Simulation summary

Mn2GeBr6 (space group P-31m) (P-31m chemical order, 67% hetero-pairs) was studied in r²SCAN+rVV10, where its net magnetization equals 1.11 μ_B/atom. Within DFT-PBEsol, OsNiF6 (space group R-3) is found to have a net magnetization of 0.50 μ_B/atom. Within DFT-HSE06, FePbTeO6 (space group P-31c) is found to have a net magnetization of 0.22 μ_B/atom. Within DFT-r2SCAN, BaCo6As2 (space group P4/mmm) (+2.4% equibiaxial strain in (001)) is found to have a net magnetization of 1.12 μ_B/atom. PdF2-type nickel(II) fluoride was studied in optB88-vdW+SOC, where its net magnetization equals 0.67 μ_B/atom. HfCrRuAl (space group F-43m) (parallel (FM) spin order) was studied in DFT-PBEsol, where its net magnetization equals 0.74 μ_B/atom. Fe4Co4PtNi (space group Amm2) (-4.5% uniaxial strain along [001]) was studied in DFT-PBEsol, where its net magnetization equals 1.69 μ_B/atom. Within PBEsol+SOC, CrAsS4 (space group C2/m) (relaxed from C2/m polymorph 2) is found to have a net magnetization of 0.38 μ_B/atom. FePd2Ni (space group P2/m) (P = 12 GPa) was studied in WC, where its net magnetization equals 1.08 μ_B/atom. Within AM05, Mn2NbVO8 (space group P2/m) is found to have a net magnetization of 0.55 μ_B/atom. Ti5Co4Ag (space group P4/mmm) (under uniaxial strain of +1.5% in the [110] direction) was studied in MS0 (remark: doubtful), where its net magnetization equals 0.48 μ_B/atom. Within DFT-PBEsol, Co4Pt5Cd (space group P4/mmm) (at the lattice parameters of Co4Pt5Zn) is found to have a net magnetization of 0.88 μ_B/atom.